DFT results

| crystal | case | functional | remark | result |
|---|---|---|---|---|
| isolated neutral Ne–Cl diatomic system | lowest electronic state found, relative to the separate atoms | scalar-relativistic MP2 | not checked against measurements | interaction energy (1 Å apart) 37.01 eV; interaction energy (1.1 Å apart) 25.10 eV; interaction energy (1.2 Å apart) 17.71 eV; interaction energy (1.3 Å apart) 12.74 eV; interaction energy (1.4 Å apart) 9.125 eV; interaction energy (1.5 Å apart) 6.443 eV |
| isolated system of two neutral niobium atoms | lowest electronic state found, relative to the separate atoms | scalar-relativistic ωB97M-V | not checked against measurements | interaction energy (0.3 Å apart) 10167.3 eV; interaction energy (0.35 Å apart) 6867.6 eV; interaction energy (0.4 Å apart) 4893.4 eV; interaction energy (0.45 Å apart) 3446.8 eV; interaction energy (0.5 Å apart) 2466.9 eV; interaction energy (0.6 Å apart) 1372.3 eV |
| an isolated pair of neutral Li and V atoms | lowest electronic state found, relative to the separate atoms | scalar-relativistic LDA | not checked against measurements | interaction energy (2.2 Å apart) -1.192 eV |
| isolated neutral Sc–W diatomic system | lowest electronic state found, relative to the separate atoms | scalar-relativistic ωB97M-V | not checked against measurements; lacks spin-orbit coupling, which matters here | interaction energy (1 Å apart) 133.9 eV; interaction energy (1.1 Å apart) 82.87 eV; interaction energy (1.2 Å apart) 51.12 eV; interaction energy (1.3 Å apart) 30.82 eV; interaction energy (1.4 Å apart) 17.99 eV; interaction energy (1.5 Å apart) 10.07 eV |
| an isolated pair of neutral Ar atoms | lowest electronic state found, relative to the separate atoms | scalar-relativistic r2SCAN | this method missed its lab check on noble gases' repulsion below 80 eV | interaction energy (1.6 Å apart) 15.48 eV; interaction energy (1.8 Å apart) 8.481 eV; interaction energy (2 Å apart) 4.469 eV; interaction energy (2.2 Å apart) 2.277 eV; interaction energy (2.4 Å apart) 1.122 eV; interaction energy (2.6 Å apart) 0.532 eV |
| an isolated pair of neutral Kr and Xe atoms | lowest electronic state found, relative to the separate atoms | scalar-relativistic ωB97M-V | the same calculation in r2SCAN missed its lab check on noble gases' repulsion below 80 eV | interaction energy (2.2 Å apart) 6.958 eV; interaction energy (2.4 Å apart) 3.870 eV; interaction energy (2.6 Å apart) 2.100 eV; interaction energy (2.8 Å apart) 1.104 eV; interaction energy (3 Å apart) 0.555 eV; interaction energy (3.25 Å apart) 0.213 eV |
| isolated neutral Si–Fe diatomic system | lowest electronic state found, relative to the separate atoms | scalar-relativistic Hartree-Fock | not checked against measurements | interaction energy (1.1 Å apart) 40.22 eV; interaction energy (1.2 Å apart) 26.70 eV; interaction energy (1.3 Å apart) 18.23 eV; interaction energy (1.4 Å apart) 12.67 eV; interaction energy (1.5 Å apart) 8.848 eV; interaction energy (1.6 Å apart) 5.852 eV |
| an isolated pair of neutral Na and Ta atoms | lowest electronic state found, relative to the separate atoms | scalar-relativistic LDA | not checked against measurements; lacks spin-orbit coupling, which matters here | interaction energy (0.9 Å apart) 137.0 eV; interaction energy (1 Å apart) 89.58 eV; interaction energy (1.1 Å apart) 59.50 eV; interaction energy (1.2 Å apart) 39.32 eV; interaction energy (1.3 Å apart) 25.54 eV; interaction energy (1.4 Å apart) 16.69 eV |